DFT results

1. *Pt(CH2CHCH2) + *O → *Pt(CH2CHCH) + *OH on Pt(111): harmonic transition-state theory on optB88-vdW//rev-vdW-DF2 (remark: the same calculation in rev-vdW-DF2 missed its lab check on barriers) common logarithm of the rate constant of the forward reaction in s⁻¹ per site, at 200 °C and unit coverages -1.0, common logarithm of the rate constant of the forward reaction in s⁻¹ per site, at 300 °C and unit coverages 1.5, common logarithm of the rate constant of the forward reaction in s⁻¹ per site, at 400 °C and unit coverages 3.2, lg(k_rev/s⁻¹) at 300 °C, site-normalised, unit coverages 4.1
2. α-cristobalite SiO2(101) with 4.9 single silanols per nm², band of the O-H stretch of OH bonded to Si (one mode per cell) at the reacting site before the step O-SiMe3* + InMe3 → O-InMe2* + SiMe4 (earlier: SiMe3(NMe2) binds at O-H and loses NMe2 as HNMe2), 1.6 nm² cell: rev-vdW-DF2 (remark: such values missed their lab check in r2SCAN+rVV10) harmonic frequency 3653 cm^-1
3. Ge DB with Ge_2O backbonding near the Al2O3/Ge(001) interface, 0.3 Å into the Ge from interface 2, the lower (001) face of Ge against Al2O3, total charge 0, reaction: Ge-H → H in one of that atom's back bonds: HISS + transition-state theory with a kT/h prefactor (remark: one path at one site in one model; the bonds that change differ from those named; the products have a lower arrangement; not checked against measurements) log10 k_−1 (k_−1 in s⁻¹, reverse step, ZPE-corrected) at 125 °C 7.5, log10 k_−1 (k_−1 in s⁻¹, reverse step, ZPE-corrected) at 400 °C 9.9
4. monoclinic zirconium dioxide in P21/c, chlorine atom occupying an oxygen lattice site neighboring the fluorine interstitial (Cl_O–F_i), charge -1, spin 1/2, on the O site with 3 Zr at a mean 2.09 Å, about C1 symmetry, nucleus: Zr with 7 O at 2.04 to 2.35 Å and 1 Cl at 3.26 Å, 4.01 Å from the atom with the most spin: PBEsol on HSE06 geometries (remark: not checked against measurements; the sign means little, as η is near 1) ⁹¹Zr quadrupole coupling constant C_Q 27.3 MHz
5. ZrCl4-adsorbed fluorinated α-Al2O3(1-102) slab with 8.2 terminal and 8.2 bridging F per nm², adsorbed as the whole molecule, 0.82 per square nanometre: r²SCAN+rVV10 (remark: partly dissociated, with a bond stretched by over 18%; the surface is metastable, as it has a lower form; a bond of the surface opens) Bader net charge on the adsorbed molecule or its fragments 0.06 e, adsorbate-induced shift of the vacuum level -1.11 eV
6. the reaction IrCl(CO)3* → IrCl(CO)2* + CO* on Ir(111) precovered with 3.9 C2H5 per nm², 1.03 nm² cell: harmonic transition-state theory on optB88-vdW//rev-vdW-DF2 (remark: the same calculation in rev-vdW-DF2 missed its lab check on clean surfaces' barriers; the layer rearranges into a higher form than its reference, and a lower one may exist; may be too fast, as any rise to the separated fragments isn't counted) log10(s_r) at 300 °C, with s_r the reactive sticking coefficient without blocking by the layer 0.0
7. trigonal Pd2Al3 in P-3m1, free-standing wire, 0.74 nm across and running along [10-10],, 20-atom Al12Pd8 repeat unit: RPBE on rescaled r²SCAN geometries (remark: partly reconstructed from the ideal cut; a lower structure may have been missed) electronic density of states at the Fermi energy, N(E_F) 0.581 states/(eV atom)
8. m-hafnia, calcium atom occupying a hafnium lattice site neighboring a zirconium atom occupying a hafnium lattice site (Ca_Hf–Zr_Hf), charge -2, atom: O with 1 Zr at 1.96 Å, 1 Hf at 2.05 Å and 1 Ca at 2.21 Å, 2.0 Å from the defect: DFT (r2SCAN) ground-state partial charge on oxygen from Bader analysis -1.28 e, Δq_Bader(O) relative to the pristine bulk 0.01 e
9. HfSiO4 in I41/amd, Fe on Hf's site, charge -2, spin 2, about D2d symmetry, nucleus: O with 1 Si at 1.60 Å, 1 Hf at 2.15 Å and 1 Fe at 2.16 Å, 2.16 Å from the atom with the most spin, mean of 4 alike: DD-PBE0 on HSE06 geometries (remark: the sign means little, as η is near 1) ¹⁷O nuclear quadrupole coupling e²Qq/h -2.72 MHz
10. SiH2I2 adsorbed on Si-terminated tetragonal WSi2(112) precovered with 12.9 O per nm², 1.24 nm² cell: rev-vdW-DF2 (remark: this method missed its lab check on clean surfaces; the surface itself rearranges; it may split as it lands; may include a further rebuilding of the surface; it binds differently on the clean surface) change in adsorbate binding energy from the clean surface (positive = weakened, negative = strengthened) -0.17 eV
11. cubic gallium(III) arsenide (GaAs) in F-43m, lithium interstitial at the As-core Lomer edge dislocation, Burgers vector 1/2⟨110⟩, line along ⟨110⟩, glide plane (001), core structure: 5/7 ring, one defect per 16.0 Å of line: DFT (r2SCAN) (remark: this method missed its lab check in Si; may be much too strong, as the cell's other dislocations add to the shear; includes the potential of a charged line, which depends on the cell; the crystal between the cell's cores is strongly sheared) binding energy to the dislocation (positive = attractive) at a Fermi level 0.24 eV above the VBM -0.01 eV, binding energy to the dislocation (positive = attractive) at a Fermi level 0.37 eV above the VBM -0.01 eV
12. (111) surface of palladium carrying 1.0 Br per nm² on the terrace, etch step *PdBr + *Br → PdBr2(g) (the Pd is an adatom, and takes Br from the terrace), surface area of 1.05 nm² per cell: r²SCAN+rVV10 (remark: not checked against measurements; another form of the site takes a further ligand with no barrier; r2SCAN+rVV10's magnetism here may be an artefact; the open-shell product is less sure) reaction energy to the separated products 4.31 eV
13. a bilayer of PtSSe (S-Pt-Se from the bottom) on GaS with its upper layer shifted 5/6 of the cell's long diagonal from AbbA AbC stacking, sites lettered from the bottom, anions in capitals, strained to a common lattice, AbbA BcA is at 1/3: r²SCAN+rVV10 (remark: not checked against measurements) energy measured from the AbbA BcA stacking sequence 53.75 meV per unit cell, vertical separation between the closest atomic planes of neighboring layers 3.469 angstrom, out-of-plane potential difference (top minus bottom, in vacuum) 640.2 mV
14. wurtzite aluminum nitride, sulfur atom occupying a nitrogen lattice site neighboring a missing nitrogen atom (S_N–V_N), defect charge +1, electron spin 1/2, point symmetry ~C1: PBEsol on HSE06 geometries total net spin on aluminum atoms 0.70 electrons, total net spin on nitrogen atoms 0.29 electrons, total net spin on sulfur atoms 0.01 electrons
15. h-boron nitride, antisite boron on the nitrogen sublattice neighboring antisite nitrogen on the boron sublattice (B_N–N_B), defect charge -1, spin quantum number S = 1/2, quasi-C1 symmetry, lattice fixed at experiment: hybrid DFT (HSE06) (remark: this charge is never the stable one) total net spin on boron atoms 0.89 electrons, total net spin on nitrogen atoms 0.11 electrons
16. bare p(2×2) buckled-dimer (100) surface of germanium modified by adding 9.4 fluorine atoms per square nanometer, recoil ejection of F from the surface, outermost F atom with 1 F-Ge bond to the surface, recoil along the outward surface normal, 1.28 nm² cell, 0 K: DFT (r2SCAN) initial length of the F–Ge bond to the surface 1.73 angstrom, Bader charge on the kicked F atom before the kick -0.63 e
17. Co on the Si site at the (131) twin boundary in C54 TiSi2, one solute per 0.73 nm² of boundary, lattice parameters ordered a < b < c: RPBE (remark: not checked against measurements) solute-induced change in the work of separation per solute atom in the Rice-Wang model, lowest-energy site on either fracture surface (negative = embrittling) 0.47 eV
18. amorphous In-Zn oxide (In:Zn = 1:3), O atom (bonded to 1 In and 4 Zn; 3.35 Å from the defect) at two interstitial H from a split H2 (charge 0; as one H on metal and a hydroxyl; the metals nearest to either H are Zn at 1.6 Å, Zn at 2.3 Å, Zn at 2.4 Å, Zn at 2.4 Å and Zn at 2.6 Å): DFT (r2SCAN) (remark: such values missed their lab check; a learned potential made the glass) ¹⁷O C_Q -0.74 MHz, electric-field-gradient (EFG) asymmetry η 0.47
19. the reaction SiH3N(CH3)2* → N(CH3)2* + SiH3* on Ru/Si-terminated CsCl-type RuSi(110) precovered with 12.3 O per nm², 0.97 nm² cell: r²SCAN+rVV10//rev-vdW-DF2 (remark: the same calculation in rev-vdW-DF2 missed its lab check on clean surfaces' barriers; the surface itself rearranges; the layer rearranges into a lower form than its reference; an adsorbed state may be short-lived; it may split as it lands; counts from the reactant's rearranged layer; the top may be too high, as its layer is in a higher form than the reactant's; the search may have missed a lower arrangement of the layer; may include a further rebuilding of the surface) activation energy (E_a) relative to the adsorbed reactant state 2.24 eV
20. dimerized Si(100) (2×1) carrying 0.8 F atoms/nm² on former Cl sites of an adlayer of one Cl per dimer atom, recoil ejection of SiF from the surface, SiF group with 3 Si–Si bonds to the solid and its Si at 1.95 Å below the outermost atom, launched as a whole along the outward normal, 1.18 nm² surface cell, T = 0 K: r²SCAN molecular dynamics (remark: not checked against measurements) estimated final outward KE of escaped SiF following a recoil of 8.288 eV 0.51 eV, estimated final outward KE of escaped SiF following a recoil of 9.054 eV 1.74 eV
21. solid Ca(C5Me5)2(C4H10O) (C4H10O has SMILES CCOCC), molecular crystal, space group P212121, 4 formula units per primitive cell, hypothetical packing copied from the Sr analogue, an ordered model of a disordered crystal: r²SCAN+rVV10//rev-vdW-DF2 (remark: the same calculation in rev-vdW-DF2 missed its lab check on differences between like compounds) energy of sublimation in the static-lattice approximation 149.2 kJ/mol, approximate solid-to-gas enthalpy change at 298 K (static energy change − 2RT) 144.3 kJ/mol
22. hydroxylated wurtzite ZnO(0001), with 5.6 bridging OH per nm², Br atom (in Br3Sn; bonded to Sn) of the adsorbed product of the step O-H* + SnBr4 → O-SnBr3* + HBr, coverage 0.92 per nm²: r²SCAN ΔSCF on r²SCAN+rVV10 geometries (remark: its lab check passed, but had no case like this; the slab has an unscreened polarization field; the slab's own field lowers the top's lines by roughly 0.2 eV against the substrate's; the product may have lower forms; less sure, as electrons probably drifted into a level that the hole pulls down) Br 3d5/2 BE (vs. E_vac of the adsorbate-free surface, one-point calibration to experiment) 72.74 eV
23. one S atom filling a single Si vacancy 2.6 Å beneath the Si/Ti-terminated (0001) facet of Ti5Si3: BEEF-vdW on rescaled rev-vdW-DF2 geometries (remark: the same calculation in rev-vdW-DF2 missed its lab check on pure metals; reference state: not fully relaxed) segregation energy relative to the equivalent site 5.1 Å below the surface (negative if this site is favored) -0.02 eV
24. cubic zirconium monocarbide (ZrC) in Fm-3m, cadmium diffusion via vacancies, C-site substitutional–vacancy pair, vacancy also on the C site: DFT (r2SCAN) (remark: not checked against measurements) binding energy of the solute–vacancy pair (positive values mean binding) 0.13 eV